First-principles data

[hybrid DFT (HSE06)] 4H-silicon carbide in P6_3mc, hexagonal, complex of a vanadium atom occupying a Si lattice site and a P atom occupying a C lattice site, 4H polytype, charge +1, spin 1/2, on the quasi-cubic site of C and the quasi-cubic site of Si, about Cs symmetry, nucleus: Si with 4 C at 1.86 to 1.93 Å, 2.69 Å from the atom with the most spin, mean of 2 alike: net spin on the atom (in its Voronoi cell) = 0.012 electrons, net s spin on the atom (in its PAW sphere) = 0.003 electrons, net d spin on the atom (in its PAW sphere) = 0.004 electrons
[PBEsol on HSE06 geometries] monoclinic HfO2 in P21/c, Al on Hf's site next to Al on Hf's site, charge -1, spin 1/2, about C1 symmetry, nucleus: Hf with 7 O at 2.03 to 2.32 Å, 4.81 Å from the atom with the most spin (remark: this charge is never the stable one): net spin on the atom (in its Voronoi cell) = 0.001 electrons
[PBEsol on HSE06 geometries] diamond cubic Si in Fd-3m, interstitial Be, charge +1, spin 1/2, about D3d symmetry, nucleus: Si with 4 Si at 2.35 to 2.36 Å, 5.25 Å from the atom with the most spin, mean of 6 alike: net spin on the atom (in its Voronoi cell) = 0.006 electrons
[r2SCAN on HSE06 geometries] HfZrO4 in Pc, Si on Hf's site next to Ta on Hf's site, polar orthorhombic phase, Hf and Zr in alternate (001) planes, charge 0, spin 1/2, about C1 symmetry, nucleus: Hf with 7 O at 2.03 to 2.29 Å, 3.74 Å from the atom with the most spin (remark: this charge is never the stable one): net spin on the atom (in its Voronoi cell) = 0.008 electrons